MnRh2O4 in Fd-3m by HSE → computed E_g^dir 2.76 eV, ρ 6.79 g/cm3, signed distance to the hull of all other phases (positive above) -62 meV/atom
monoclinic AlTbSi₂O₇ in P2₁/c, no. 14 by HSE (remark: 4f levels left out) → computed E_g^dir 7.29 eV